Computed values

Formula; Space group; Case; Method; Result; experiment
Ni2Cu3Co3; P-6m2, No. 187; -; DFT-PBE; "density 8.203 g/cm³; mean distance to the nearest neighbour 2.318 Å; lattice constant a 3.990 Å; lattice constant c 7.120 Å; mean distance from the Co site to its first shell of neighbours 2.514 Å"; -
TaO2; Fm-3m, No. 225; pressurized to 6 GPa; DFT-PBEsol; "density 11.86 g/cm³; mean distance to the nearest neighbour 2.131 Å; shortest distance from Ta to another atom 2.131 Å"; TaO2 (P42/mnm) at ambient pressure: density 9950 kg/m³